{"compound": "RhLi4O4", "space_group": "I4/m, #87", "method": "DFT (r2SCAN)", "density [g/cm³]": 3.469, "mean distance to the nearest neighbour [Å]": 1.915, "lattice constant a [Å]": 7.280, "lattice constant c [Å]": 3.516, "mean distance from the Rh site to its 4 nearest neighbours [Å]": 1.907}
{"compound": "LaC2", "space_group": "C2/c", "method": "DFT-PBEsol", "density [g/cm³]": 5.439, "mean distance to the nearest neighbour [Å]": 1.716, "lattice constant a [Å]": 6.742, "lattice constant b [Å]": 4.356, "lattice constant c [Å]": 7.024, "β of the conventional cell [°]": 105.3, "expt.": "LaC2 (CaC2 type, I4/mmm): density 5.32 g/cm³"}
{"compound": "Rh2MnTi", "space_group": "P4/mmm, #123", "method": "DFT-PBEsol", "remark": "not the ground state", "density [g/cm³]": 9.291, "mean distance to the nearest neighbour [Å]": 2.630, "lattice constant a [Å]": 4.066, "mean distance from the Rh site to its 14 nearest neighbours [Å]": 2.801}
{"compound": "IrCu5", "space_group": "R32", "method": "DFT (r2SCAN)", "density [g/cm³]": 11.69, "mean distance to the nearest neighbour [Å]": 2.569, "lattice constant a [Å]": 4.451, "lattice constant c [Å]": 12.67, "mean distance from the Ir site to its 12 nearest neighbours [Å]": 2.575}